RhZnGe [I4/mmm] by r²SCAN → shortest Ge–Ge bond length 2.45 Å, minimum Rh–Ge interatomic distance 2.51 Å, shortest Zn–Zn bond length 2.63 Å
Ti4Cr2Zn3C3 [C2/c] by r²SCAN → minimum Cr–C interatomic distance 1.97 Å, minimum Ti–C interatomic distance 2.09 Å, shortest Zn–Zn bond length 2.58 Å
InSbO4 (indium antimonate) [P2_1/c] by r²SCAN → mh* (15° from a) 3.9 m₀, effective hole mass parallel to b 8.8 m₀, effective mass of holes at 15° to the ab-plane normal 14 m₀
TaVO4 [P2/c] by HSE → calculated direct band gap 3.06 eV, calculated band gap including spin-orbit coupling 3.02 eV
Co2O3 (cobaltic oxide) [Pbca] by r2SCAN+U → effective hole mass parallel to b 3.1 m₀, hole eff. mass (a direction) 5.9 m₀, hole eff. mass (c direction) 13 m₀
CsHg2PuCl8 [P-1] by r2SCAN+rVV10 → effective mass of electrons (27° from the normal to the a–c plane) 3.9 m₀, effective mass of electrons at an angle of 14° to [1−10] 6.7 m₀, electron effective mass me* at 9° from c 11 m₀
Ti2Rh2Sn [P4/mbm] by r²SCAN → ρλ along the worst axis 38.6 ×10⁻¹⁶ Ω m²
Ba6Ti5OS15 [C2221] by r²SCAN → electron density-of-states effective mass 1.4 m₀, effective density of states in the conduction band at 300 K 4.3e+19 per cm³, splitting between the lowest and second-lowest conduction bands 0.00 eV, effective mass of a hole (m*h) 1.6 m₀, hole DOS mass mdh 2.6 m₀, hole effective density of states (Nv) at 300 K 1e+20 per cm³